First-principles data

Calculations on Sr(BF$_4$)$_2$ (strontium tetrafluoroborate) (C2/m, No. 12) with r²SCAN yield an elastic constant (C11) of 115 GPa, an elastic constant (C12) of 35.5 GPa, an elastic constant (C13) of 38.5 GPa, an elastic constant (C22) of 106 GPa, an elastic constant (C23) of 17.3 GPa and an elastic constant (C33) of 65.4 GPa.